the H2O/2OH defect from one additional water molecule in amorphous In-Ga-Zn-O (cation composition 5:1:6) (at a site beside a void where it rests at charge 0 as two hydroxyls, with O bonded to Zn at 2.01 Å, Zn at 2.18 Å, In at 2.21 Å, and O bonded to Ga at 2.04 Å, In at 2.35 Å, Zn at 2.38 Å) was studied in HISS (remark: a learned potential made the glass; not checked against measurements, and a related check on crystals missed; one site in one model; includes a lasting rearrangement of the glass), where its energy as two hydroxyls less that as the whole molecule equals -0.57 eV. an O vacancy near the a-Al₂O₃/c-In₂O₃(001) (bixbyite) interface (4.8 Å into the bixbyite In2O3 from interface 2, total charge 0, reaction: the O vacancy + H2 → 2 H on its cations) was studied in r2SCAN + transition-state theory with a kT/h prefactor (remark: one path at one site in one model; not checked against measurements), where its log10 of the zero-point-corrected forward rate per second (at 125 °C) equals 6.8, its log10 of the zero-point-corrected forward rate per second (at 400 °C) equals 9.5, its log10 of the zero-point-corrected reverse rate per second (at 125 °C) equals -4.1 and its log10 of the zero-point-corrected reverse rate per second (at 400 °C) equals 3.1. gaseous CdH⁺ (singlet, cation of: cadmium monohydride) was studied in ωB97X-D3(BJ), where its Cd-H distance equals 1.656 Å. Within r2SCAN+rVV10, one Ga atom on a free-standing pristine MoTe₂ monolayer with the trigonal prismatic 1H structure (at the saddle point for penetration through the sheet) is found to have a distance from the sheet's mid-plane of 2.12 Å, a Bader charge of Ga of 0.35 e, a Hirshfeld moment of Ga of 0.21 μB, a net spin moment of 1 μB, a shortest Ga-Te distance of 2.45 Å and a shortest Ga-Mo distance of 2.51 Å. Within transition-state theory on HSE06-D3(BJ)//r2SCAN+rVV10, HfCl4 adsorbed on a full inhibitor layer of trimethoxy(propyl)silane (bound by Si(nPr)(OMe)3 + H* → SiC5H13O2* + CH4O; 1.6 per nm²), less one molecule per cell, on non-crystalline Ta₂O₅ with 4.7 surface OH groups per square nanometer (1.27 nm² supercell, gas pressure 10 Pa) (remark: not checked against measurements; one patch of a glass that a learned potential made; the slab has a lower form; with estimated vibrations) is found to have a log10 of the equilibrium fractional coverage by the intact molecule, ignoring reactions (250 °C) of 0.0. gaseous IrF3Cl⁻ (triplet, anion of: chlorotrifluoroiridium) was studied in PBE0-D3(BJ)//ωB97X-D3(BJ) (remark: the singlet is spin-contaminated, so the true gap is probably about twice this), where its electronic energy of the singlet relative to the triplet equals 0.36 eV. Within r2SCAN, the (22-41)[1-100] symmetric tilt grain boundary in hcp Re (remark: not checked against measurements; a lower structure may exist) is found to have a work of separation to the crystal's plain, relaxed faces of 5.37 J/m². P_O in InGaZnO₄ (P2/m) (Ga and Zn ordered in rows, charge +2, spin 1/2, on the O site with 2 Ga and 2 Zn at a mean 2.03 Å, about C1 symmetry, nucleus: Zn with 3 O at 1.83 to 1.99 Å and 1 P at 2.30 Å, 2.3 Å from the atom with the most spin) was studied in r2SCAN on HSE06 geometries (remark: this charge is never the stable one; the isotropic part lacks core polarization), where its isotropic ⁶⁷Zn hyperfine coupling a equals 17.7 MHz and its axial ⁶⁷Zn hyperfine coupling b (A∥ = a + 2b) equals 12.5 MHz. Within HSE06, F-doped amorphous In-Zn-O (one F_O, In:Zn = 1:1) (O site, originally CN = 3 with r(O–Zn) = 1.87, 1.95 Å and r(O–In) = 2.03 Å) (remark: a learned potential made the glass; not checked against measurements; one site in one model) is found to have a transition level below conduction band (+1/-1) of -0.45 eV. The (B_Si + Mnᵢ) complex in diamond cubic Si (Fd-3m) (charge +1, spin 5/2, about C3v symmetry, nucleus: Si with 4 Si at 2.35 to 2.36 Å, 4.84 Å from the atom with the most spin, mean of 3 alike) was studied in DD-PBE0 on HSE06 geometries (remark: the isotropic part lacks core polarization), where its isotropic ²⁹Si hyperfine coupling a equals -3.14 MHz and its axial ²⁹Si hyperfine coupling b (A∥ = a + 2b) equals -0.88 MHz. N trapped at a vacancy in Ni (Fm-3m) (FM order, equilibrium vacancy population, NH₃/H₂ mixture at 1 bar per gas, ignoring compound formation) was studied in r2SCAN on rescaled RPBE geometries (remark: not checked against measurements; this functional tends to overestimate metals' moments), where its log10 of the solubility in N atoms per host atom (100 °C) equals -36.2, its log10 of the solubility in N atoms per host atom (400 °C) equals -19.2 and its log10 of the solubility in N atoms per host atom (800 °C) equals -11.1. Within r2SCAN on r2SCAN+rVV10 geometries, a free-standing (011) film of 8 cation layers cut from polar orthorhombic (Pca21) ZrO2 (polar axis c, with 3 H2O taken up on each face and 1 × (H⁺ taken off on the positive face and H⁺ added on the negative face) per 38 Å² cell) (remark: not checked against measurements; rough, as the bare film leaves this phase) is found to have an energy change from the bare film (per cell, taking up H2O, negative if favorable) of -6.875 eV.